Calculated properties

## a-Si3N4 surface bearing 4.3 NH2 groups and 4.3 NH groups per nm², reaction [CO2]H* + RuO4 → [CO2]ORuO2(OH)* at a full inhibitor layer of HCOOH (bound by HCOOH + NH2* → CHO2* + NH3; 4.3 per nm²), less one molecule per cell,, 1.16 nm² of surface per supercell
optB88-vdW//r²SCAN+rVV10 results
remark: not checked against measurements; its edge-sharing tetrahedra may be unusually reactive; one patch of a glass that a learned potential made; the slab has a lower form
transition-state energy (relative to the separated reactants): 0.07 eV
activation barrier (from the adsorbed state): 0.77 eV
reaction energy (from the separated reactants to the adsorbed products): -1.80 eV

## bare GaN(10-10), O atom (in ClMoO2; bonded to Mo, and to Ga of the surface) of the adsorbed product of the step MoO2Cl2 → MoO2Cl* + Cl*, coverage 1.01 per nm²
HSE06 ΔSCF on r²SCAN+rVV10 geometries results
remark: its lab check passed, but had no case like this; the product may have lower forms; less sure, as electrons probably drifted into a level that the hole pulls down
core-level O 1s binding energy (from the vacuum level of the adsorbate-free surface, calibrated to one measured line): 535.67 eV

## substitutional Cl at the O site in a-InGaZnO with In:Ga:Zn = 5:1:6, where the host O had bonds of 1.84 Å to Ga and 2.06 and 2.16 Å to In, Fermi level at the bottom of the conduction band, with respect to 1/2 Cl2 and 1/2 O2
HSE06 (relaxed in HSE06) results
remark: a learned potential made the glass; not checked against measurements; one site in one model; the ion has left its site, so it's more like an interstitial near a neutral vacancy
formation energy (charge -1): 3.06 eV

## one chlorine atom incorporated on the molybdenum sublattice of tetragonal MoSi2 at 3.1 Å below the silicon-terminated (112) face, structural relaxation displaces chlorine from the site
r²SCAN+rVV10 on rescaled rev-vdW-DF2 geometries results
remark: the same calculation in rev-vdW-DF2 missed its lab check on pure metals
substitution energy (Cl taken from gaseous HCl minus ½ H2, Mo returned to solid Mo): 6.10 eV
segregation energy (from the like site 5.0 Å deep, negative if this site is favored): -1.04 eV